First-principles data

compound, space group, case, method, remark, lowest ω_opt(Γ) (< 0 if imaginary) [cm-1]
AgZrPd2 intermetallic, "P6_3/mmc, No. 194", -, EAM (force field), -, 47.51
MoInO2 (molybdenum indium oxide), "R-3m, No. 166", -, PET-MAD-S 1.6 (machine-learned potential), -, 58.93
Ga5N2PAs2, "R3m, No. 160", -, MACE-MPA-0 (machine-learned potential), -, 47.90
MgSc2N (magnesium scandium nitride), "P6_3/mmc, No. 194", -, MACE-MPA-0 (machine-learned potential), -, 27.86
PdNiCuSn, Pmmm, +1.2% shear strain between [001] and [010], r2SCAN, -, 111.8
Ba2Bi2S7, Imma, -, MACE-MPA-0 (machine-learned potential), -, -179.7
CrCu3 intermetallic, "I4/mmm, No. 139", -, SevenNet-l3i5 (machine-learned potential), not the ground state, 108.2
SrRu2Sn2 intermetallic, "I4/mmm, No. 139", -, PBEsol, -, 65.43
Ag2MnSO6, "R3, No. 146", -, SevenNet-0+D3(BJ) (machine-learned potential), -, 92.63
MgInSnBi intermetallic, "P4mm, No. 99", -, SevenNet-l3i5 (machine-learned potential), -, 18.00
Hf2OsAl3 intermetallic, "P6_3/mmc, No. 194", -, PBEsol, -, 81.67
FeCu3C6N6, "P-31m, No. 162", -, MACE-MPA-0 (machine-learned potential), -, 59.16